First-principles data

- AlSb [P42/mnm]: HSEsol electron effective mass m* 0.22 m_0; vs measured: AlSb (F-43m): electron mass 0.3 m_e (mean value)
- Br3ClGeRb2 [Immm]: PBEsol+D3(BJ) electron effective mass m* 0.14 m_0
- Ag2TeCl6 [R-3], sheet, 2 layers: rev-vdW-DF2 electron effective mass m* 0.81 m_0
- Li2MgS4Si [I-42m]: LDA electron effective mass m* 0.50 m_0
- BiCa2F [P21/c]: PBEsol electron effective mass m* 0.13 m_0
- BrTe2ThTl [P21/m]: r2SCAN+SOC electron effective mass m* 1.11 m_0
- LiNaTe2Zn [P3m1]: MS-B86bl electron effective mass m* 0.13 m_0
- AgAuK2O4 [Amm2]: HSEsol electron effective mass m* 1.02 m_0
- Cd5HgS3Te2Se [Cm]: LDA (remark: doubtful: the gap is so narrow that the bands may be inverted) electron effective mass m* 0.04 m_0
- Mo2S7Se3W3 [Cm], 2D slab, 1 layer: r2SCAN+D3(BJ) electron effective mass m* 0.40 m_0
- AgCl7Cs2 [I4/mmm]: r2SCAN+D4 electron effective mass m* 0.51 m_0
- Ag3Br6Cl2I [C2/m]: PBEsol+D3 electron effective mass m* 0.22 m_0